First-principles data

[DFT-PBEsol] Ga4BP5 (I-4m2, tetragonal): electron band mass = 0.32 m_0
[mBEEF] Sr2TiPbO6 (Fm-3m, cubic): electron band mass = 0.36 m_0
[DFT-PBEsol] K3YLu2Te6 (C2/m, monoclinic) (remark: doubtful): electron band mass = 0.44 m_0
[DFT-r2SCAN] YAgSeS (P3m1, trigonal), 1 + 1 superlattice (remark: doubtful): electron band mass = 0.85 m_0
[mBEEF] SrWS4 (I41/a, tetragonal): electron band mass = 0.93 m_0
[DFT-r2SCAN] MgHgZnS3 (P3m1): electron band mass = 0.16 m_0
[r2SCAN+rVV10+SOC] SrCaNCl (P-3m1): electron band mass = 0.74 m_0
[DFT (LDA)] La2YF3At6 (Cm, monoclinic) (remark: doubtful): electron band mass = 0.87 m_0
[vdW-DF3-opt2] Ti4Pt4In2BiSb (I-4, tetragonal) (remark: doubtful): electron band mass = 0.68 m_0
[LMBJ] VSbO5 (C2/c, monoclinic): electron band mass = 1.38 m_0
[DFT-PBEsol] Cs2NaLiS2 (P-4m2, tetragonal): electron band mass = 0.69 m_0
[DFT-PBEsol] RbK2LuBr6 (R3, rhombohedral): electron band mass = 0.37 m_0
[DFT-r2SCAN] Sr2AuN (R-3m, rhombohedral) (remark: doubtful): electron band mass = 0.24 m_0
[rSCAN] TiAuAl (F-43m): electron band mass = 0.72 m_0
[PBEsol+D3] KMgSbCl6 (P312, trigonal) (remark: doubtful): electron band mass = 0.97 m_0
[vdW-DF3-opt1] K2LaAgI6 (P-3m1, trigonal): electron band mass = 0.52 m_0
[BEEF-vdW] CaGa2O4 (Fd-3m): electron band mass = 0.31 m_0
[N12] Pb5SSe3Te (R3m, rhombohedral) (remark: doubtful): electron band mass = 0.14 m_0
[DFT (LDA)] Lu2InGaN4 (Amm2, orthorhombic): electron band mass = 0.24 m_0
[AM05] CsKRb2Mg4Bi4 (I4mm, tetragonal): electron band mass = 0.06 m_0
[rSCAN] Be2Mg2Se3Te (R3m) (remark: doubtful): electron band mass = 0.38 m_0
[r2SCAN+D3(BJ)] BiSb3S2Te4 (R3m, rhombohedral): electron band mass = 0.16 m_0
[DFT-PBEsol] Fr2KLuI6 (Fm-3m): electron band mass = 0.89 m_0
[DFT-PBEsol] CsScSe2 (R3m, rhombohedral): electron band mass = 0.59 m_0